{"formula": "V₂Co₃Ga₂", "sg": "R-3m, rhombohedral", "xc": "r2SCAN meta-GGA", "C_abs/V of a small sphere in water (400–700 nm) [μm²/μm³]": 7.0, "C_abs/V of a small sphere in water (700–1350 nm) [μm²/μm³]": 3.1}
{"formula": "Sr₂Ag₃Al₄Si", "sg": "P-4m2, tetragonal", "xc": "r2SCAN meta-GGA", "C_abs/V of a small sphere in water (400–700 nm) [μm²/μm³]": 18, "C_abs/V of a small sphere in water (700–1350 nm) [μm²/μm³]": 7.1}
{"formula": "La₂RuSi₃", "sg": "Fmmm, orthorhombic", "xc": "r2SCAN meta-GGA", "C_abs/V of a small sphere in water (400–700 nm) [μm²/μm³]": 14, "C_abs/V of a small sphere in water (700–1350 nm) [μm²/μm³]": 6.6}
{"formula": "PdPt₄Te₈", "sg": "R-3m, rhombohedral", "xc": "r²SCAN+rVV10", "C_abs/V of a small sphere in water (400–700 nm) [μm²/μm³]": 21, "C_abs/V of a small sphere in water (700–1350 nm) [μm²/μm³]": 4.8}
{"formula": "Ti3Ru4Zn", "sg": "P4/mmm", "xc": "r2SCAN meta-GGA", "C_abs/V of a small sphere in water (400–700 nm) [μm²/μm³]": 6.9, "C_abs/V of a small sphere in water (700–1350 nm) [μm²/μm³]": 4.5}
{"formula": "Pd₄AuSb", "sg": "C2/m, monoclinic", "xc": "r2SCAN meta-GGA", "C_abs/V of a small sphere in water (400–700 nm) [μm²/μm³]": 20, "C_abs/V of a small sphere in water (700–1350 nm) [μm²/μm³]": 4.3}
{"formula": "ScMg₂Ag₈", "sg": "C2/m, monoclinic", "xc": "r2SCAN meta-GGA", "C_abs/V of a small sphere in water (400–700 nm) [μm²/μm³]": 17, "C_abs/V of a small sphere in water (700–1350 nm) [μm²/μm³]": 3.4}
{"formula": "Cu₄AgSn", "sg": "F-43m, cubic", "xc": "r2SCAN meta-GGA", "C_abs/V of a small sphere in water (400–700 nm) [μm²/μm³]": 16, "C_abs/V of a small sphere in water (700–1350 nm) [μm²/μm³]": 4.8}
{"formula": "Ba₅Ga₅Si", "sg": "P-6m2, hexagonal", "xc": "r2SCAN meta-GGA", "C_abs/V of a small sphere in water (400–700 nm) [μm²/μm³]": 14, "C_abs/V of a small sphere in water (700–1350 nm) [μm²/μm³]": 4.8}
{"formula": "Sc₆IrCu₅", "sg": "Cmmm, orthorhombic", "xc": "r2SCAN meta-GGA", "C_abs/V of a small sphere in water (400–700 nm) [μm²/μm³]": 24, "C_abs/V of a small sphere in water (700–1350 nm) [μm²/μm³]": 9.1}
{"formula": "Sr₂Pt₄SnSi₃", "sg": "P-4m2, tetragonal", "xc": "r2SCAN meta-GGA", "C_abs/V of a small sphere in water (400–700 nm) [μm²/μm³]": 29, "C_abs/V of a small sphere in water (700–1350 nm) [μm²/μm³]": 5.0}
{"formula": "FeRh₂", "sg": "P-3m1, trigonal", "xc": "r2SCAN meta-GGA", "C_abs/V of a small sphere in water (400–700 nm) [μm²/μm³]": 9.0, "C_abs/V of a small sphere in water (700–1350 nm) [μm²/μm³]": 2.2}